Compound  Symmetry  Method  Calculated band gap [eV]  experiment
fcc Ar  Fm-3m  DSH  14.73  band gap = 14.2 eV (fcc)